{"compound": "amorphous InGaZnO4 cooled from the melt at 270 K/ps", "system": "O atom (bonded to 1 In and 2 Ga at 1.88 to 2.17 Å), pristine, quenched model 5", "method": "r2SCAN meta-GGA", "remark": "such values missed their lab check; a learned potential made the glass", "quadrupole coupling C_Q of ¹⁷O [MHz]": 4.78, "field-gradient asymmetry η": 0.47}